Simulation summary

| Formula | Space group | Functional | Remark | ΔH_mix relative to Ga₂AlN₂P (Imm2) and Ga₂AlN₂Sb (Imm2) [meV atom⁻¹] |
|---|---|---|---|---|
| monoclinic Ga₄Al₂N₄SbP | Cm | HISS+SOC | doubtful: the cell and its end members may not have kept one structure | 36.03 |